Relaxed structures from a DFT study of Hf on Al's site next to Zr on Al's site in Al2O3 (R-3c)

They can include metastable forms, forms that only their symmetry keeps from distorting, and reference structures, such as a clean host or a free molecule. Many lattices were held, and may come from another functional. Learned potentials proposed many of the starting structures, and made any amorphous part.

A supercell with the defect (74 Al, 1 Hf, 114 O and 1 Zr atoms, charge -1, net moment 1 μB), relaxed in HSE06:
190
Lattice="4.7596 10.9917 -4.3321 7.1393 -9.6178 -4.3321 -11.8989 -1.374 -4.3321" pbc="T T T"
Al 0.009 -0.023 -11.128
Al 0.03 -2.79 -10.639
Al -2.362 1.367 -10.583
Al 2.389 1.376 -10.604
O -0.669 -1.304 -9.898
O -3.117 -5.391 -9.753
O -0.913 -4.16 -9.803
O -3.097 -2.882 -9.801
O 1.667 -2.869 -9.764
O 4.041 -1.265 -9.751
O -3.306 -0.015 -9.769
O 1.504 -0.018 -9.777
O -0.672 1.274 -9.813
O 1.667 2.86 -9.756
O -0.912 4.138 -9.791
O 6.204 0.007 -9.726
O 4.024 1.262 -9.743
O -3.102 2.839 -9.721
O -3.117 5.368 -9.741
Al -2.292 -1.421 -9.039
Al -4.765 -5.498 -8.904
Al -0.006 -5.493 -8.908
Al 2.411 -1.4 -8.911
Al 7.139 -1.374 -8.907
Al -4.795 2.736 -8.898
Al 4.748 2.747 -8.893
Al 0.025 2.772 -8.933
Al -2.396 6.858 -8.906
Al -2.381 -4.155 -8.45
Al -4.801 -0.046 -8.452
Al 0.114 0.003 -8.519
Al -4.759 -8.243 -8.422
Al 2.386 -4.127 -8.422
Al 4.764 0.002 -8.417
Al 9.521 -0.006 -8.435
Al -2.365 4.125 -8.424
Al 2.401 4.135 -8.422
Al -4.746 8.243 -8.437
O -1.49 -0.248 -7.895
O -1.561 -2.735 -7.71
O -3.937 -1.473 -7.696
O -1.294 2.884 -7.662
O -3.827 -9.625 -7.601
O -6.411 -8.357 -7.581
O -1.662 -8.354 -7.578
O -4.028 -6.764 -7.586
O 0.714 -6.75 -7.565
O -6.223 -5.5 -7.596
O -1.461 -5.511 -7.587
O -4.034 -4.252 -7.588
O 0.742 -4.251 -7.588
O 5.496 -4.226 -7.575
O -6.438 -2.648 -7.581
O 3.131 -2.641 -7.593
O 7.863 -2.638 -7.59
O 0.973 -1.391 -7.614
O 5.682 -1.378 -7.584
O 10.447 -1.395 -7.624
O -6.447 -0.127 -7.588
O 3.125 -0.113 -7.579
O 7.868 -0.113 -7.588
O -4.273 1.481 -7.615
O 0.763 1.479 -7.595
O 5.483 1.487 -7.586
O 10.247 1.484 -7.6
O 3.311 2.75 -7.582
O 8.064 2.75 -7.573
O -6.28 2.789 -7.562
O -4.024 3.997 -7.569
O 0.802 4.046 -7.566
O 5.48 4.021 -7.571
O -6.394 5.606 -7.602
O -1.65 5.619 -7.58
O 3.12 5.627 -7.588
O -3.836 6.864 -7.588
O -6.387 8.122 -7.634
O -1.666 8.133 -7.574
O -4.025 9.728 -7.586
O 3.291 -5.454 -7.52
O 0.916 6.858 -7.547
Al 0.039 -2.767 -6.774
Al 9.521 -2.751 -6.764
Al -7.13 -6.872 -6.735
Al -2.387 -6.869 -6.736
Al 2.354 -6.833 -6.695
Al -4.8 -2.784 -6.73
Al 4.765 -2.748 -6.737
Zr -2.396 1.266 -6.733
Al -7.145 1.377 -6.737
Al 2.391 1.372 -6.734
Al 7.134 1.379 -6.748
Al -4.744 5.488 -6.741
Al 0.003 5.492 -6.735
Al 4.759 5.504 -6.739
Al -2.39 9.615 -6.725
Al -4.76 -5.492 -6.266
Al -0.014 -5.49 -6.257
Al -7.154 -1.371 -6.262
Al 2.385 -1.375 -6.261
Al 7.135 -1.375 -6.268
Hf -2.362 -1.251 -6.287
Al -9.526 2.747 -6.26
Al 0.035 2.784 -6.264
Al 4.753 2.754 -6.261
Al -2.371 6.868 -6.262
Al 2.372 6.874 -6.261
Al 7.142 6.861 -6.258
Al 2.372 -9.598 -6.201
Al 4.756 -5.494 -6.233
Al -4.796 2.763 -6.225
O 4.031 -9.728 -5.394
O 1.629 -8.123 -5.366
O 6.41 -8.131 -5.406
O -0.923 -6.865 -5.409
O 3.83 -6.852 -5.374
O -3.106 -5.614 -5.42
O 1.635 -5.605 -5.395
O 6.413 -5.606 -5.405
O -5.546 -4.039 -5.429
O -0.734 -3.996 -5.427
O 4.044 -4.008 -5.4
O -8.07 -2.751 -5.415
O 1.507 -2.782 -5.433
O 6.221 -2.744 -5.417
O -10.243 -1.489 -5.411
O -5.526 -1.482 -5.4
O -0.528 -1.478 -5.387
O 4.031 -1.491 -5.42
O -7.887 0.113 -5.417
O 1.681 0.124 -5.409
O 6.378 0.109 -5.449
O -10.444 1.378 -5.412
O -5.733 1.388 -5.382
O 3.843 1.379 -5.415
O -7.892 2.64 -5.404
O 1.677 2.647 -5.416
O 6.39 2.633 -5.448
O -5.502 4.25 -5.41
O 4.024 4.242 -5.421
O -0.726 4.256 -5.408
O -3.297 5.509 -5.41
O 1.463 5.503 -5.401
O 6.213 5.494 -5.415
O -0.73 6.766 -5.413
O 4.032 6.763 -5.43
O 6.419 8.345 -5.429
O 1.652 8.357 -5.414
O 3.835 9.616 -5.423
O -3.438 -2.85 -5.344
O -0.815 1.478 -5.277
O -3.213 2.733 -5.265
O -3.258 0.189 -5.101
Al 4.757 -8.238 -4.561
Al -2.393 -4.123 -4.571
Al 2.392 -4.13 -4.569
Al -9.526 -0.003 -4.581
Al 4.743 -0.009 -4.576
Al 2.382 4.127 -4.573
Al 4.768 8.249 -4.599
Al -4.873 -0.003 -4.476
Al 0.037 0.049 -4.539
Al -2.38 4.152 -4.544
Al 2.372 -6.874 -4.067
Al -4.78 -2.765 -4.065
Al 4.755 -2.754 -4.093
Al 0.029 -2.737 -4.098
Al -7.171 1.398 -4.087
Al 2.394 1.383 -4.088
Al 0.003 5.498 -4.094
Al 4.743 5.505 -4.096
Al -2.462 1.417 -3.981
O 0.926 -4.12 -3.251
O -1.656 -2.838 -3.273
O 3.294 -0.007 -3.25
O 3.092 5.383 -3.264
O 3.108 -5.388 -3.235
O 3.112 -2.867 -3.245
O -4.09 -1.279 -3.175
O 0.745 -1.26 -3.224
O -6.264 0.016 -3.22
O -1.453 0.015 -3.222
O 0.764 1.264 -3.208
O -1.666 2.882 -3.194
O 3.107 2.865 -3.245
O 0.917 4.119 -3.247
O -4.087 1.296 -3.11
Al -2.398 -1.365 -2.412
Al 2.382 -1.38 -2.406
Al 0.001 2.748 -2.398
Al 0.003 -0.003 -1.915
